Computed values

[r2SCAN+U shifted to the HSE06 gap] monoclinic NaSr2CrF8 [P2_1/c, monoclinic]: direct absorption onset at α = 1 μm⁻¹ = 6.06 eV, calculated E_onset − Eg = 0.11 eV, direct absorption onset at α = 10 μm⁻¹ = 8.48 eV, direct-transition absorption coefficient α(589 nm) = 0.00 per μm, photovoltaic efficiency limit of a 0.5 μm film from direct optical transitions = 0.0 %
[r2SCAN shifted to the HSE06 gap] orthorhombic BiZn2O2(PO4) [Pnma, orthorhombic]: direct absorption onset at α = 1 μm⁻¹ = 4.71 eV, calculated E_onset − Eg = 0.16 eV, direct absorption onset at α = 10 μm⁻¹ = 5.93 eV, direct-transition absorption coefficient α(589 nm) = 0.00 per μm, photovoltaic efficiency limit of a 0.5 μm film from direct optical transitions = 0.0 %
[r2SCAN+U shifted to the HSE06 gap] orthorhombic NaCd2CrF8 [Cmmm, orthorhombic]: direct absorption onset at α = 1 μm⁻¹ = 5.85 eV, calculated E_onset − Eg = 0.72 eV, direct absorption onset at α = 10 μm⁻¹ = 7.49 eV, direct-transition absorption coefficient α(589 nm) = 0.00 per μm, photovoltaic efficiency limit of a 0.5 μm film from direct optical transitions = 0.0 %
[r2SCAN+rVV10 shifted to the HSE06 gap] monoclinic C14H15NO4 [C2/c, monoclinic]: direct absorption onset at α = 1 μm⁻¹ = 4.68 eV, calculated E_onset − Eg = 0.32 eV, direct absorption onset at α = 10 μm⁻¹ = 4.82 eV, direct-transition absorption coefficient α(589 nm) = 0.00 per μm, photovoltaic efficiency limit of a 0.5 μm film from direct optical transitions = 0.0 %
[r2SCAN+rVV10 shifted to the HSE06 gap] tetragonal K2HfBr5Cl [I4mm, tetragonal]: direct absorption onset at α = 1 μm⁻¹ = 4.32 eV, calculated E_onset − Eg = 0.11 eV, direct absorption onset at α = 10 μm⁻¹ = 4.65 eV, direct-transition absorption coefficient α(589 nm) = 0.00 per μm, photovoltaic efficiency limit of a 0.5 μm film from direct optical transitions = 0.0 %
[r2SCAN+rVV10 shifted to the HSE06 gap] Cs6Au2Br3Cl [C2/m]: direct absorption onset at α = 1 μm⁻¹ = 3.96 eV, calculated E_onset − Eg = 0.19 eV, direct absorption onset at α = 10 μm⁻¹ = 4.02 eV, direct-transition absorption coefficient α(589 nm) = 0.00 per μm, photovoltaic efficiency limit of a 0.5 μm film from direct optical transitions = 0.0 %
[r2SCAN+rVV10 shifted to the HSE06 gap] trigonal Na2PaBr6 [P-31c, trigonal]: direct absorption onset at α = 1 μm⁻¹ = 4.60 eV, calculated E_onset − Eg = 1.22 eV, direct absorption onset at α = 10 μm⁻¹ = 4.86 eV, direct-transition absorption coefficient α(589 nm) = 0.00 per μm, photovoltaic efficiency limit of a 0.5 μm film from direct optical transitions = 0.2 %
[r2SCAN shifted to the HSE06 gap] trigonal CsKPtF6 [P-31c, trigonal]: direct absorption onset at α = 1 μm⁻¹ = 5.17 eV, calculated E_onset − Eg = 0.03 eV, direct absorption onset at α = 10 μm⁻¹ = 7.67 eV, direct-transition absorption coefficient α(589 nm) = 0.00 per μm, photovoltaic efficiency limit of a 0.5 μm film from direct optical transitions = 0.0 %
[r2SCAN shifted to the HSE06 gap] tetragonal K2PaTaO6 [P4mm, tetragonal]: direct absorption onset at α = 1 μm⁻¹ = 5.30 eV, calculated E_onset − Eg = 0.36 eV, direct absorption onset at α = 10 μm⁻¹ = 5.45 eV, direct-transition absorption coefficient α(589 nm) = 0.00 per μm, photovoltaic efficiency limit of a 0.5 μm film from direct optical transitions = 0.0 %
[r2SCAN shifted to the HSE06 gap] trigonal ordered Mg0.5Zn0.5Se0.5S0.5 [P3m1, trigonal]: direct absorption onset at α = 1 μm⁻¹ = 3.12 eV, calculated E_onset − Eg = 0.03 eV, direct absorption onset at α = 10 μm⁻¹ = 4.09 eV, direct-transition absorption coefficient α(589 nm) = 0.00 per μm, photovoltaic efficiency limit of a 0.5 μm film from direct optical transitions = 3.3 %
[r2SCAN+rVV10 shifted to the HSE06 gap] triclinic C12H28Cs2MgN12O22 [P-1, triclinic]: direct absorption onset at α = 1 μm⁻¹ = 6.18 eV, calculated E_onset − Eg = 0.12 eV, direct absorption onset at α = 10 μm⁻¹ = 6.26 eV, direct-transition absorption coefficient α(589 nm) = 0.00 per μm, photovoltaic efficiency limit of a 0.5 μm film from direct optical transitions = 0.0 %
[r2SCAN shifted to the HSE06 gap + SOC] tetragonal Cs4TlF5 [I4, tetragonal]: direct absorption onset at α = 1 μm⁻¹ = 5.54 eV, calculated E_onset − Eg = 0.04 eV, direct absorption onset at α = 10 μm⁻¹ = 5.54 eV, direct-transition absorption coefficient α(589 nm) = 0.00 per μm, photovoltaic efficiency limit of a 0.5 μm film from direct optical transitions = 0.0 %
[r2SCAN+rVV10 shifted to the HSE06 gap] triclinic C9H15NO2 [P1, triclinic]: direct absorption onset at α = 1 μm⁻¹ = 5.47 eV, calculated E_onset − Eg = 0.22 eV, direct absorption onset at α = 10 μm⁻¹ = 6.93 eV, direct-transition absorption coefficient α(589 nm) = 0.00 per μm, photovoltaic efficiency limit of a 0.5 μm film from direct optical transitions = 0.0 %
[r2SCAN+rVV10 shifted to the HSE06 gap] C13H13ClN2O [P-1]: direct absorption onset at α = 1 μm⁻¹ = 2.77 eV, calculated E_onset − Eg = 0.13 eV, direct absorption onset at α = 10 μm⁻¹ = 2.77 eV, direct-transition absorption coefficient α(589 nm) = 0.00 per μm, photovoltaic efficiency limit of a 0.5 μm film from direct optical transitions = 6.5 %
[r2SCAN+rVV10 shifted to the HSE06 gap] triclinic C16H36N4NiO4P2S4 [P-1, triclinic]: direct absorption onset at α = 1 μm⁻¹ = 4.47 eV, calculated E_onset − Eg = 1.08 eV, direct absorption onset at α = 10 μm⁻¹ = 5.01 eV, direct-transition absorption coefficient α(589 nm) = 0.00 per μm, photovoltaic efficiency limit of a 0.5 μm film from direct optical transitions = 0.1 %
[r2SCAN shifted to the HSE06 gap] monoclinic Y2O3 [C2/m]: direct absorption onset at α = 1 μm⁻¹ = 5.96 eV, calculated E_onset − Eg = 0.35 eV, direct absorption onset at α = 10 μm⁻¹ = 6.50 eV, direct-transition absorption coefficient α(589 nm) = 0.00 per μm, photovoltaic efficiency limit of a 0.5 μm film from direct optical transitions = 0.0 %
[r2SCAN+rVV10 shifted to the HSE06 gap] tetragonal Rb2KTaSe4 [I-42m, tetragonal]: direct absorption onset at α = 1 μm⁻¹ = 2.89 eV, calculated E_onset − Eg = 0.02 eV, direct absorption onset at α = 10 μm⁻¹ = 3.24 eV, direct-transition absorption coefficient α(589 nm) = 0.00 per μm, photovoltaic efficiency limit of a 0.5 μm film from direct optical transitions = 5.8 %
[r2SCAN shifted to the HSE06 gap] rhombohedral Rb2Mg3NpF12 [R-3m, rhombohedral]: direct absorption onset at α = 1 μm⁻¹ = 5.97 eV, calculated E_onset − Eg = 2.00 eV, direct absorption onset at α = 10 μm⁻¹ = 7.14 eV, direct-transition absorption coefficient α(589 nm) = 0.00 per μm, photovoltaic efficiency limit of a 0.5 μm film from direct optical transitions = 0.0 %
[r2SCAN+rVV10 shifted to the HSE06 gap] Sr5CaS6 [C2/m]: direct absorption onset at α = 1 μm⁻¹ = 3.96 eV, calculated E_onset − Eg = 0.53 eV, direct absorption onset at α = 10 μm⁻¹ = 4.11 eV, direct-transition absorption coefficient α(589 nm) = 0.00 per μm, photovoltaic efficiency limit of a 0.5 μm film from direct optical transitions = 0.0 %
[r2SCAN+U shifted to the HSE06 gap] double perovskite lanthanum nickel manganese oxide [P2_1/c, monoclinic]: direct absorption onset at α = 1 μm⁻¹ = 3.35 eV, calculated E_onset − Eg = 0.66 eV, direct absorption onset at α = 10 μm⁻¹ = 3.40 eV, direct-transition absorption coefficient α(589 nm) = 0.00 per μm, photovoltaic efficiency limit of a 0.5 μm film from direct optical transitions = 1.5 %
[r2SCAN shifted to the HSE06 gap] Nd4GaSbS9 [Aea2] (remark: 4f levels left out): direct absorption onset at α = 1 μm⁻¹ = 3.14 eV, calculated E_onset − Eg = 0.10 eV, direct absorption onset at α = 10 μm⁻¹ = 3.33 eV, direct-transition absorption coefficient α(589 nm) = 0.00 per μm, photovoltaic efficiency limit of a 0.5 μm film from direct optical transitions = 3.1 %
[r2SCAN+rVV10 shifted to the HSE06 gap] C2H6N2O [P21/c]: direct absorption onset at α = 1 μm⁻¹ = 6.97 eV, calculated E_onset − Eg = 0.32 eV, direct absorption onset at α = 10 μm⁻¹ = 7.08 eV, direct-transition absorption coefficient α(589 nm) = 0.00 per μm, photovoltaic efficiency limit of a 0.5 μm film from direct optical transitions = 0.0 %
[r2SCAN+U shifted to the HSE06 gap] triclinic NaCeSn2Cl8 [P-1, triclinic]: direct absorption onset at α = 1 μm⁻¹ = 4.99 eV, calculated E_onset − Eg = 0.91 eV, direct absorption onset at α = 10 μm⁻¹ = 5.91 eV, direct-transition absorption coefficient α(589 nm) = 0.00 per μm, photovoltaic efficiency limit of a 0.5 μm film from direct optical transitions = 0.0 %
[r2SCAN shifted to the HSE06 gap] rhombohedral GdBiO3 [R-3, rhombohedral]: direct absorption onset at α = 1 μm⁻¹ = 4.06 eV, calculated E_onset − Eg = 0.17 eV, direct absorption onset at α = 10 μm⁻¹ = 4.75 eV, direct-transition absorption coefficient α(589 nm) = 0.00 per μm, photovoltaic efficiency limit of a 0.5 μm film from direct optical transitions = 0.0 %
[r2SCAN shifted to the HSE06 gap] orthorhombic RbCuCdF6 [Imma, orthorhombic]: direct absorption onset at α = 1 μm⁻¹ = 3.51 eV, calculated E_onset − Eg = 0.08 eV, direct absorption onset at α = 10 μm⁻¹ = 3.99 eV, direct-transition absorption coefficient α(589 nm) = 0.00 per μm, photovoltaic efficiency limit of a 0.5 μm film from direct optical transitions = 1.3 %
[r2SCAN+rVV10 shifted to the HSE06 gap] orthorhombic C8N2F4 [P2_12_12_1, orthorhombic]: direct absorption onset at α = 1 μm⁻¹ = 4.21 eV, calculated E_onset − Eg = 0.00 eV, direct absorption onset at α = 10 μm⁻¹ = 4.23 eV, direct-transition absorption coefficient α(589 nm) = 0.00 per μm, photovoltaic efficiency limit of a 0.5 μm film from direct optical transitions = 0.0 %
[r2SCAN shifted to the HSE06 gap] orthorhombic PrY3V4O16 [C222, orthorhombic] (remark: 4f levels left out): direct absorption onset at α = 1 μm⁻¹ = 4.83 eV, calculated E_onset − Eg = 0.33 eV, direct absorption onset at α = 10 μm⁻¹ = 5.22 eV, direct-transition absorption coefficient α(589 nm) = 0.00 per μm, photovoltaic efficiency limit of a 0.5 μm film from direct optical transitions = 0.0 %
[r2SCAN shifted to the HSE06 gap] Pr2CuO4 [Cmce] (remark: 4f levels left out): direct absorption onset at α = 1 μm⁻¹ = 3.52 eV, calculated E_onset − Eg = 0.18 eV, direct absorption onset at α = 10 μm⁻¹ = 3.63 eV, direct-transition absorption coefficient α(589 nm) = 0.00 per μm, photovoltaic efficiency limit of a 0.5 μm film from direct optical transitions = 1.1 %
[r2SCAN shifted to the HSE06 gap] trigonal ordered Sr0.5Ca1.5NI [P3m1, trigonal]: direct absorption onset at α = 1 μm⁻¹ = 3.31 eV, calculated E_onset − Eg = 0.08 eV, direct absorption onset at α = 10 μm⁻¹ = 3.68 eV, direct-transition absorption coefficient α(589 nm) = 0.00 per μm, photovoltaic efficiency limit of a 0.5 μm film from direct optical transitions = 2.1 %
[r2SCAN shifted to the HSE06 gap] Al2AmCmO6 [Imm2]: direct absorption onset at α = 1 μm⁻¹ = 3.15 eV, calculated E_onset − Eg = 0.39 eV, direct absorption onset at α = 10 μm⁻¹ = 3.24 eV, direct-transition absorption coefficient α(589 nm) = 0.00 per μm, photovoltaic efficiency limit of a 0.5 μm film from direct optical transitions = 2.6 %
[r2SCAN shifted to the HSE06 gap] monoclinic barium dioxide [P2_1/c, monoclinic]: direct absorption onset at α = 1 μm⁻¹ = 4.57 eV, calculated E_onset − Eg = 0.16 eV, direct absorption onset at α = 10 μm⁻¹ = 5.14 eV, direct-transition absorption coefficient α(589 nm) = 0.00 per μm, photovoltaic efficiency limit of a 0.5 μm film from direct optical transitions = 0.0 %
[r2SCAN shifted to the HSE06 gap] monoclinic Dy3Si2O6Cl5 [C2/m, monoclinic] (remark: 4f levels left out): direct absorption onset at α = 1 μm⁻¹ = 6.48 eV, calculated E_onset − Eg = 0.26 eV, direct absorption onset at α = 10 μm⁻¹ = 6.80 eV, direct-transition absorption coefficient α(589 nm) = 0.00 per μm, photovoltaic efficiency limit of a 0.5 μm film from direct optical transitions = 0.0 %